orthorhombic VRe in Imma, #74; HSE03; compression modulus: 314 GPa